We ran r2SCAN with HSE06 band edges on Ni substituting for Al (Ni_Al) in ordered Ga₀.₇₅Al₀.₂₅P (P4̄3m, cubic) (chemically ordered alloy) (remark: this method missed its lab check on levels) and found that its zero phonon line (electron capture at charge 0) is 1.39 eV, its relaxation energy (electron capture at charge 0) is 0.19 eV, its mean phonon energy (electron capture at charge 0) is 29 meV, its lower bound on the Huang Rhys factor (electron capture at charge 0) is 6.8, its classical barrier to nonradiative capture (electron capture at charge 0) is 1.82 eV and its emission width at 300 K (electron capture at charge 0) is 0.25 eV.
We ran r2SCAN with HSE06 band edges + a polaron self-interaction correction on Er substituting for Zr (Er_Zr) in ordered Hf₀.₅Zr₀.₅O₂ (P2₁, monoclinic) (chemically ordered alloy) (remark: a charge may not be stable; this method missed its lab check on levels) and found that its zero phonon line (electron capture at charge 0) is 4.95 eV, its relaxation energy (electron capture at charge 0) is 1.04 eV, its mean phonon energy (electron capture at charge 0) is 51 meV, its lower bound on the Huang Rhys factor (electron capture at charge 0) is 20.5, its classical barrier to nonradiative capture (electron capture at charge 0) is 3.65 eV and its emission width at 300 K (electron capture at charge 0) is 0.62 eV.
When N substituting for Se (N_Se) in ordered Mg₀.₂₅Zn₀.₇₅Se (P4̄3m, cubic) (chemically ordered alloy) is calculated with r2SCAN with HSE06 band edges + a polaron self-interaction correction (remark: this method missed its lab check on levels), the zero phonon line (electron capture at charge 0) is 2.38 eV, the relaxation energy (electron capture at charge 0) is 0.76 eV, the mean phonon energy (electron capture at charge 0) is 16 meV, the lower bound on the Huang Rhys factor (electron capture at charge 0) is 47.0, the classical barrier to nonradiative capture (electron capture at charge 0) is 0.85 eV and the emission width at 300 K (electron capture at charge 0) is 0.48 eV.
We ran HSE06 on Mo substituting for Al (Mo_Al) in ordered AlSb₀.₁₂₅As₀.₈₇₅ (F4̄3m, cubic) (ordered alloy, 16e, local environment 3As+1Sb, average bond 2.49 Å) and found that its zero phonon line (hole capture at charge 0) is 0.96 eV, its relaxation energy (hole capture at charge 0) is 0.22 eV, its mean phonon energy (hole capture at charge 0) is 28 meV, its lower bound on the Huang Rhys factor (hole capture at charge 0) is 7.6, its classical barrier to nonradiative capture (hole capture at charge 0) is 0.64 eV and its emission peak if radiative (hole capture at charge 0) is 0.74 eV.
We ran r2SCAN with HSE06 band edges on Ir substituting for Zn (Ir_Zn) in ordered inverse spinel Zn₂SnO₄ (P4₁22, tetragonal) (Wyckoff 4a site, 6-fold coordinated by O, mean neighbour distance 2.13 Å) and found that its zero phonon line (electron capture at charge +2) is 1.77 eV, its relaxation energy (electron capture at charge +2) is 0.66 eV, its mean phonon energy (electron capture at charge +2) is 65 meV, its lower bound on the Huang Rhys factor (electron capture at charge +2) is 10.3, its classical barrier to nonradiative capture (electron capture at charge +2) is 0.46 eV and its emission width at 300 K (electron capture at charge +2) is 0.53 eV.
When Mo substituting for Zn (Mo_Zn) in zinc-blende ZnS is calculated with r2SCAN with HSE06 band edges, the zero phonon line (hole capture at charge 0) is 2.08 eV, the relaxation energy (hole capture at charge 0) is 0.42 eV, the mean phonon energy (hole capture at charge 0) is 31 meV, the lower bound on the Huang Rhys factor (hole capture at charge 0) is 13.3, the classical barrier to nonradiative capture (hole capture at charge 0) is 1.65 eV and the emission width at 300 K (hole capture at charge 0) is 0.37 eV.
When Li on Cd's site in Mg3CdTe4 (P-43m) (an ordered alloy) is calculated with r2SCAN+rVV10 with HSE06 band edges + a polaron self-interaction correction (remark: this method missed its lab check on levels), the zero phonon line (electron capture at charge 0) is 2.17 eV, the relaxation energy (electron capture at charge 0) is 0.56 eV, the mean phonon energy (electron capture at charge 0) is 23 meV, the lower bound on the Huang Rhys factor (electron capture at charge 0) is 24.8, the classical barrier to nonradiative capture (electron capture at charge 0) is 1.15 eV and the emission width at 300 K (electron capture at charge 0) is 0.41 eV.
When Cu substituting for Ga (Cu_Ga) in ordered Ga₀.₂₅Al₀.₇₅P (P4̄3m, cubic) (chemically ordered alloy) is calculated with DD-RSH-CAM (remark: this method missed its lab check on levels), the zero phonon line (hole capture at charge -2) is 1.84 eV, the relaxation energy (hole capture at charge -2) is 0.19 eV, the mean phonon energy (hole capture at charge -2) is 38 meV, the lower bound on the Huang Rhys factor (hole capture at charge -2) is 5.0, the classical barrier to nonradiative capture (hole capture at charge -2) is 3.59 eV and the emission peak if radiative (hole capture at charge -2) is 1.65 eV.
When interstitial Ti in Si2CN4 (Aea2) is calculated with DD-RSH-CAM (remark: a lower state may be missing; this method missed its lab check on levels), the zero phonon line (electron capture at charge +2) is 3.83 eV, the relaxation energy (electron capture at charge +2) is 1.92 eV, the mean phonon energy (electron capture at charge +2) is 55 meV, the lower bound on the Huang Rhys factor (electron capture at charge +2) is 34.8, the classical barrier to nonradiative capture (electron capture at charge +2) is 0.47 eV and the emission peak if radiative (electron capture at charge +2) is 1.91 eV.
When Ni substituting for Ga (Ni_Ga) in ordered Ga₀.₈₇₅Al₀.₁₂₅As (F4̄3m, cubic) (atomically ordered alloy, substitution at the 4a Wyckoff site, 4 neighbouring As atoms, average site–As distance 2.46 Å) is calculated with HSE06 (remark: this method missed its lab check on levels), the zero phonon line (electron capture at charge 0) is 1.21 eV.
We ran HSE06 on Cr on Sb's site in stibnite Sb2S3 (Pnma) (on the 4c site with 5 S neighbours at a mean 2.70 Å) (remark: this method missed its lab check on levels) and found that its zero phonon line (hole capture at charge -1) is 1.08 eV, its relaxation energy (hole capture at charge -1) is 0.66 eV, its mean phonon energy (hole capture at charge -1) is 28 meV, its lower bound on the Huang Rhys factor (hole capture at charge -1) is 23.6 and its classical barrier to nonradiative capture (hole capture at charge -1) is 0.07 eV.
We ran DD-RSH-CAM on W substituting for Ge (W_Ge) in rutile GeO₂ and found that its zero phonon line (electron capture at charge +2) is 2.86 eV, its relaxation energy (electron capture at charge +2) is 0.96 eV, its mean phonon energy (electron capture at charge +2) is 89 meV, its lower bound on the Huang Rhys factor (electron capture at charge +2) is 10.8, its classical barrier to nonradiative capture (electron capture at charge +2) is 0.93 eV and its emission peak if radiative (electron capture at charge +2) is 1.90 eV.
When Sb substituting for Ga (Sb_Ga) in luzonite Ga₀.₇₅Al₀.₂₅As (P4̄3m, cubic) (chemically ordered alloy) is calculated with HSE06, the zero phonon line (electron capture at charge +2) is 0.85 eV, the relaxation energy (electron capture at charge +2) is 0.20 eV, the mean phonon energy (electron capture at charge +2) is 28 meV, the lower bound on the Huang Rhys factor (electron capture at charge +2) is 7.1, the classical barrier to nonradiative capture (electron capture at charge +2) is 0.55 eV and the emission peak if radiative (electron capture at charge +2) is 0.65 eV.
When a bismuth atom occupying a cerium lattice site in ceria (CeO₂) (Fm3̄m) is calculated with DD-RSH-CAM (remark: a charge may not be stable; this method missed its lab check on levels), the zero phonon line (electron capture at charge 0) is 3.42 eV, the relaxation energy (electron capture at charge 0) is 1.07 eV, the mean phonon energy (electron capture at charge 0) is 54 meV, the lower bound on the Huang Rhys factor (electron capture at charge 0) is 20.1, the classical barrier to nonradiative capture (electron capture at charge 0) is 1.28 eV and the emission peak if radiative (electron capture at charge 0) is 2.35 eV.
We ran DD-RSH-CAM on a Fe interstitial (Feᵢ) in ordered PbZr₀.₅Ti₀.₅O₃ (R3m, rhombohedral) (remark: a lower state may be missing; this method missed its lab check on levels) and found that its zero phonon line (hole capture at charge +2) is 2.36 eV, its relaxation energy (hole capture at charge +2) is 0.89 eV, its mean phonon energy (hole capture at charge +2) is 64 meV, its lower bound on the Huang Rhys factor (hole capture at charge +2) is 13.9, its classical barrier to nonradiative capture (hole capture at charge +2) is 0.61 eV and its emission peak if radiative (hole capture at charge +2) is 1.47 eV.
We ran HSE06 on Bi on Mo's site in 2H-MoSe2 (P63/mmc) (remark: not converged with the cell's size; this method missed its lab check on levels) and found that its zero phonon line (electron capture at charge 0) is 0.92 eV, its relaxation energy (electron capture at charge 0) is 0.03 eV, its emission peak if radiative (electron capture at charge 0) is 0.89 eV and its emission width at 300 K (electron capture at charge 0) is 0.09 eV.
When Sn substituting for P (Sn_P) in ordered In₀.₂₅Al₀.₇₅P (P4̄3m, cubic) (chemically ordered alloy) is calculated with DD-RSH-CAM (remark: this method missed its lab check on levels), the zero phonon line (electron capture at charge 0) is 1.36 eV, the relaxation energy (electron capture at charge 0) is 0.30 eV, the mean phonon energy (electron capture at charge 0) is 31 meV, the lower bound on the Huang Rhys factor (electron capture at charge 0) is 9.9, the classical barrier to nonradiative capture (electron capture at charge 0) is 0.93 eV and the emission peak if radiative (electron capture at charge 0) is 1.06 eV.
We ran DD-RSH-CAM on Ge on S's site in Zn4SeS3 (P-43m) (an ordered alloy) and found that its zero phonon line (hole capture at charge -1) is 2.34 eV, its relaxation energy (hole capture at charge -1) is 0.51 eV, its mean phonon energy (hole capture at charge -1) is 23 meV, its lower bound on the Huang Rhys factor (hole capture at charge -1) is 21.7, its classical barrier to nonradiative capture (hole capture at charge -1) is 1.67 eV and its emission peak if radiative (hole capture at charge -1) is 1.84 eV.
When Ni substituting for Ga (Ni_Ga) in CuAu-ordered Ga₀.₅Al₀.₅As (P4̄m2, tetragonal) (chemically ordered alloy) is calculated with HSE06 (remark: this method missed its lab check on levels), the zero phonon line (electron capture at charge 0) is 1.50 eV, the relaxation energy (electron capture at charge 0) is 0.20 eV, the mean phonon energy (electron capture at charge 0) is 26 meV, the lower bound on the Huang Rhys factor (electron capture at charge 0) is 7.7, the classical barrier to nonradiative capture (electron capture at charge 0) is 2.16 eV and the emission peak if radiative (electron capture at charge 0) is 1.31 eV.
When Ir substituting for Ba (Ir_Ba) in tetragonal perovskite BaTiO₃ is calculated with r2SCAN with HSE06 band edges (remark: the perfect host is probably unstable at 0 K; a charge may not be stable), the zero phonon line (electron capture at charge +2) is 1.94 eV, the relaxation energy (electron capture at charge +2) is 0.78 eV, the mean phonon energy (electron capture at charge +2) is 65 meV, the lower bound on the Huang Rhys factor (electron capture at charge +2) is 12.0, the classical barrier to nonradiative capture (electron capture at charge +2) is 0.43 eV and the emission width at 300 K (electron capture at charge +2) is 0.57 eV.
When Ba substituting for Al (Ba_Al) in ordered AlSb₀.₅As₀.₅ (P4̄m2, tetragonal) (chemically ordered alloy) is calculated with r2SCAN+rVV10 with HSE06 band edges (remark: this method missed its lab check on levels), the zero phonon line (hole capture at charge -1) is 0.67 eV.
When Sb substituting for Te (Sb_Te) in sphalerite-type CdTe is calculated with DD-RSH-CAM (remark: a lower state may be missing; this method missed its lab check on levels), the zero phonon line (electron capture at charge 0) is 1.36 eV, the relaxation energy (electron capture at charge 0) is 0.28 eV, the mean phonon energy (electron capture at charge 0) is 16 meV, the lower bound on the Huang Rhys factor (electron capture at charge 0) is 17.5, the classical barrier to nonradiative capture (electron capture at charge 0) is 1.04 eV and the emission peak if radiative (electron capture at charge 0) is 1.08 eV.